compound  space group  system  functional  result
Ge2SbGaTe5  P3m1  +2% biaxial strain in the (0001) plane  PBE+rVV10L  volume 28.8 Å³ per atom
Fe$_{2}$CoNiB$_{4}$  Pm, #6  +1% (001) biaxial strain  vdW-DF  calculated band gap 0.00 eV